DFT results

r2SCAN meta-GGA predicts that Hf at the (11-21)[1-100] symmetric tilt grain boundary in hcp Ru (substituting for Ru on the boundary plane, one solute atom per 0.84 nm²) (remark: this method missed its lab check) has an energy change on moving the solute from a substitutional site in bulk Ru to the segregation site of -0.31 eV.

rev-vdW-DF2 predicts that Zn at the coincidence interface between Ru(0001) and bilayer graphene (solute density one per 0.82 nm², 13:16 coincidence cell, 13.9° rotation, graphene strained by -1% and -1%) (remark: not checked against measurements; an idealized interface, with no sites tried inside the graphene) has a solute segregation energy to the lowest-energy site from a substitutional site in bulk Ru (negative if bound) of -1.23 eV.